amorphous InGaZnO4 of low density (5.53 g/cm³), O atom (bonded to 2 Ga and 1 Zn; 2.58 Å from the defect) at interstitial H (charge -1; as H on metal; nearest metals Zn at 1.7 Å, Zn at 1.9 Å, Zn at 2.1 Å, Ga at 2.7 Å and Zn at 2.7 Å) / LAK on r2SCAN geometries (remark: such values missed their lab check; a learned potential made the glass; usually not the lowest form at this charge) / ¹⁷O NMR quadrupolar coupling parameter C_Q: 5.39 MHz